DFT results

Compound; Space group; System; Method; Result
C6 Nb3 Sr1; No. 160; -; PBE; DOS within ~0.2 eV of EF 0.387 states/eV per atom
ScGaN2; P3m1; on the lattice of InGaN2; LDA; lowest optical-branch frequency at the BZ center (negative for an imaginary mode) 139.6 cm-1